Computed values

Ba₃Ag₂Zn (P4/mmm, No. 123) | r²SCAN | reflectivity (450 nm) 55 % | reflectivity (550 nm) 37 % | reflectivity (633 nm) 31 % | reflectivity (650 nm) 34 %
Pd₆AgZn₅ (Immm, No. 71) | r²SCAN | CIE 1976 lightness 80 | a* 3 | CIELAB yellow-blue coordinate b* 5 | metric chroma C*_ab 6
KNaGe₂Cl₆ (C2/c, No. 15) | r2SCAN+rVV10 | hull distance 40 meV per atom | cohesive energy E_c 3.26 eV/atom | crystal density 2.41 g/cm^3
Cs₂PdBr₄Cl₂ (I4/mmm, No. 139) | r2SCAN+rVV10 | VB1–VB2 splitting 0.34 eV
NaLiHgO₂ (P3m1, No. 156) | r²SCAN | avg. Bader charge (Na) 0.86 e | avg. Bader charge (Li) 0.88 e | avg. Bader charge (Hg) 0.76 e | avg. Bader charge (O) -1.25 e
Sr₃Al₂N₄ (Pnna, No. 52) | r²SCAN | conduction-band effective mass along b 0.33 m_0 | conduction-band effective mass along a 0.42 m_0 | electron effective mass along c 0.43 m_0
C₆H₁₈CoHgN₄S₅Sb₂ (P1̄, No. 2) | r2SCAN+rVV10 shifted to the HSE06 gap | direct absorption onset at α = 1 μm⁻¹ 2.79 eV | calculated energy difference ΔE (absorption onset minus band gap) 0.00 eV | direct absorption onset at α = 10 μm⁻¹ 3.04 eV | α_direct at λ = 589 nm 0.00 per μm | theoretical maximum power conversion efficiency of a 0.5 μm thick solar cell from direct absorption 6.8 %
Ca2RhPt3Ge4 (P-4m2) | r²SCAN | spectral extent of optical hyperbolicity 0.00 eV | avg. Im ε_inter for λ from 800 to 2500 nm 41
ZrNi₅Zn₇ (Imm2, No. 44) | r²SCAN | V_zz at the Zr nucleus 3.07 ×10²¹ V/m² | Zr-site field-gradient asymmetry parameter 0.51 | Zr NQCC (absolute value) 13.1 MHz | highest ν_NQR(Zr) 3.75 MHz
Mg₂MoNi₉ (R3m, No. 160) | r²SCAN | partial DOS of Mo 4d states at E_F per eV and Mo atom 0.45 | partial DOS of Ni 3d states at E_F per eV and Ni atom 0.70
Cs₃LaBi₂O₆ (P3̄m1, No. 164) | r2SCAN+rVV10 shifted to the HSE06 gap | long-wavelength refractive index 1.95 | clamped-ion dielectric permittivity ε(∞) 3.82 | real part of the complex refractive index at 589 nm 2.02 | optical anisotropy Δn in the long-wavelength limit 0.049 | birefringence (λ = 589 nm) 0.061 | constringence 20
Rb₂KVS₄ (Pmmn, No. 59) | r2SCAN+rVV10 | V_zz at the Rb nucleus -2.42 ×10²¹ V/m² | Rb-site field-gradient asymmetry parameter 0.68 | Rb NQCC (absolute value) 7.82 MHz | highest ν_NQR(Rb) 4.20 MHz | V_zz at the K nucleus -0.90 ×10²¹ V/m² | K-site field-gradient asymmetry parameter 0.14